Computed values

tetragonal AlRh14Ni (#123); r²SCAN; per-atom electron population of the occupied Ni(3d) states: 8.7; E_F-referenced center of mass of the occupied Ni 3d partial DOS: -2.08 eV; per-atom electron population of the occupied Rh(4d) states: 8.2; E_F-referenced center of mass of the occupied Rh 4d partial DOS: -3.05 eV; per-atom electron population of the occupied Al(3p) states: 2.1; E_F-referenced center of mass of the occupied Al 3p partial DOS: -4.06 eV
tetragonal Ga2ZnFe5 (#139); r²SCAN; per-atom electron population of the occupied Ga(4p) states: 2.9; E_F-referenced center of mass of the occupied Ga 4p partial DOS: -4.03 eV
orthorhombic TaBaN2 (#64); r²SCAN; per-atom electron population of the occupied Ba(5p) states: 6.0; occupied Ba 5p band centre relative to the VBM: -14.08 eV; per-atom electron population of the occupied Ta(5d) states: 3.0; occupied Ta 5d band centre relative to the VBM: -4.57 eV; per-atom electron population of the occupied N(2p) states: 4.2; occupied N 2p band centre relative to the VBM: -4.47 eV
monoclinic PdNi3Ag3O8 (#12); r²SCAN+U; per-atom electron population of the occupied O(2p) states: 5.0; E_F-referenced center of mass of the occupied O 2p partial DOS: -3.99 eV
orthorhombic In2SiO5 (#58); r²SCAN; per-atom electron population of the occupied O(2p) states: 5.0; occupied O 2p band centre relative to the VBM: -2.39 eV
monoclinic C16H16CdO10S (#5); r²SCAN+rVV10; per-atom electron population of the occupied O(2p) states: 4.7; occupied O 2p band centre relative to the VBM: -4.11 eV; per-atom electron population of the occupied S(3p) states: 1.7; occupied S 3p band centre relative to the VBM: -6.93 eV
cubic MnCr (#221); r²SCAN; per-atom electron population of the occupied Cr(3d) states: 5.1; E_F-referenced center of mass of the occupied Cr 3d partial DOS: -2.78 eV; per-atom electron population of the occupied Mn(3d) states: 5.5; E_F-referenced center of mass of the occupied Mn 3d partial DOS: -3.68 eV
orthorhombic Pa2Fr2S5 (#64); r²SCAN+rVV10; per-atom electron population of the occupied Pa(6d) states: 2.5; per-atom electron population of the occupied Pa(5f) states: 1.7; occupied Pa 5f band centre relative to the VBM: -1.84 eV; per-atom electron population of the occupied S(3p) states: 4.6; occupied S 3p band centre relative to the VBM: -3.68 eV
wolframite-type MoMgO4 (#13); r²SCAN; per-atom electron population of the occupied Mo(4d) states: 3.3; occupied Mo 4d band centre relative to the VBM: -4.14 eV; per-atom electron population of the occupied O(2p) states: 4.9; occupied O 2p band centre relative to the VBM: -2.34 eV
monoclinic Pb2CuAs2O8 (#12); r²SCAN+U; per-atom electron population of the occupied Pb(6s) states: 1.9; occupied Pb 6s band centre relative to the VBM: -5.17 eV; per-atom electron population of the occupied Pb(6p) states: 0.8; occupied Pb 6p band centre relative to the VBM: -2.94 eV; per-atom electron population of the occupied Cu(3d) states: 9.2; occupied Cu 3d band centre relative to the VBM: -3.42 eV
monoclinic PaCu2Ra2Se5 (#12); r²SCAN+rVV10; per-atom electron population of the occupied Cu(3d) states: 9.7; occupied Cu 3d band centre relative to the VBM: -3.11 eV; per-atom electron population of the occupied Pa(6d) states: 2.7; per-atom electron population of the occupied Pa(5f) states: 1.8; occupied Pa 5f band centre relative to the VBM: -1.81 eV; per-atom electron population of the occupied Se(4p) states: 4.9
monoclinic C2H4Cl2HgN4 (#14); r²SCAN+rVV10; per-atom electron population of the occupied H(1s) states: 0.6; occupied H 1s band centre relative to the VBM: -5.28 eV; per-atom electron population of the occupied Cl(3p) states: 5.6; occupied Cl 3p band centre relative to the VBM: -1.52 eV
tetragonal HgCs2SeBr6 (#139); r²SCAN+rVV10; per-atom electron population of the occupied Cs(5p) states: 6.0; occupied Cs 5p band centre relative to the VBM: -7.93 eV; per-atom electron population of the occupied Hg(5d) states: 9.9; occupied Hg 5d band centre relative to the VBM: -6.84 eV; per-atom electron population of the occupied Se(4p) states: 3.7; per-atom electron population of the occupied Br(4p) states: 5.5
hexagonal CdRbSb (#194); r²SCAN+rVV10; per-atom electron population of the occupied Rb(4p) states: 6.0; occupied Rb 4p band centre relative to the VBM: -11.76 eV; per-atom electron population of the occupied Cd(4d) states: 10; occupied Cd 4d band centre relative to the VBM: -8.94 eV; per-atom electron population of the occupied Sb(5s) states: 1.8; occupied Sb 5s band centre relative to the VBM: -8.73 eV
Tm4(Te4O10)(SO4)4 (P-1); r²SCAN; per-atom electron population of the occupied Tm(5d) states: 1.2; occupied Tm 5d band centre relative to the VBM: -3.63 eV; per-atom electron population of the occupied Te(5s) states: 1.4; occupied Te 5s band centre relative to the VBM: -7.62 eV; per-atom electron population of the occupied Te(5p) states: 1.9; occupied Te 5p band centre relative to the VBM: -3.67 eV
tetragonal Bi2Sc2Sr2P (#139); r²SCAN+rVV10; per-atom electron population of the occupied Sc(3d) states: 1.9; E_F-referenced center of mass of the occupied Sc 3d partial DOS: -2.76 eV; per-atom electron population of the occupied Bi(6s) states: 1.8; E_F-referenced center of mass of the occupied Bi 6s partial DOS: -11.33 eV; per-atom electron population of the occupied Bi(6p) states: 4.5; E_F-referenced center of mass of the occupied Bi 6p partial DOS: -2.82 eV
hexagonal V2SiO7 (#176); r²SCAN; per-atom electron population of the occupied V(3d) states: 2.9; occupied V 3d band centre relative to the VBM: -3.33 eV; per-atom electron population of the occupied Si(3p) states: 0.8; occupied Si 3p band centre relative to the VBM: -5.12 eV; per-atom electron population of the occupied O(2p) states: 4.8; occupied O 2p band centre relative to the VBM: -2.45 eV
Ag2NbVS4 (P-6m2); r²SCAN; per-atom electron population of the occupied Ag(4d) states: 9.8; E_F-referenced center of mass of the occupied Ag 4d partial DOS: -4.87 eV; per-atom electron population of the occupied Nb(4d) states: 4.2; E_F-referenced center of mass of the occupied Nb 4d partial DOS: -3.25 eV; per-atom electron population of the occupied V(3d) states: 3.8; E_F-referenced center of mass of the occupied V 3d partial DOS: -2.53 eV
trigonal Al3Cu2 (#164); r²SCAN; per-atom electron population of the occupied Cu(3d) states: 9.7; E_F-referenced center of mass of the occupied Cu 3d partial DOS: -4.77 eV; per-atom electron population of the occupied Al(3p) states: 2.4; E_F-referenced center of mass of the occupied Al 3p partial DOS: -4.37 eV
trigonal MnTlTeO6 (#149); r²SCAN; per-atom electron population of the occupied Te(5s) states: 0.7; E_F-referenced center of mass of the occupied Te 5s partial DOS: -11.11 eV; per-atom electron population of the occupied Te(5p) states: 1.2; E_F-referenced center of mass of the occupied Te 5p partial DOS: -7.05 eV; per-atom electron population of the occupied O(2p) states: 4.9; E_F-referenced center of mass of the occupied O 2p partial DOS: -4.40 eV
Ca5Ni15B4 (P63/mmc); r²SCAN; per-atom electron population of the occupied Ni(3d) states: 8.9; E_F-referenced center of mass of the occupied Ni 3d partial DOS: -1.92 eV; per-atom electron population of the occupied B(2p) states: 2.8; E_F-referenced center of mass of the occupied B 2p partial DOS: -4.32 eV
Th2Hg3Sn3 (Pmmm); r²SCAN; per-atom electron population of the occupied Sn(5s) states: 1.5; E_F-referenced center of mass of the occupied Sn 5s partial DOS: -7.24 eV; per-atom electron population of the occupied Sn(5p) states: 2.7; E_F-referenced center of mass of the occupied Sn 5p partial DOS: -2.65 eV
monoclinic AlYSe3 (#8); r²SCAN+rVV10; per-atom electron population of the occupied Y(4d) states: 1.8; per-atom electron population of the occupied Al(3p) states: 1.7; per-atom electron population of the occupied Se(4p) states: 4.6; occupied Se 4p band centre relative to the VBM: -2.08 eV
orthorhombic CoMgB4 (#55); r²SCAN; per-atom electron population of the occupied Co(3d) states: 7.7; E_F-referenced center of mass of the occupied Co 3d partial DOS: -2.71 eV; per-atom electron population of the occupied B(2p) states: 2.8; E_F-referenced center of mass of the occupied B 2p partial DOS: -5.10 eV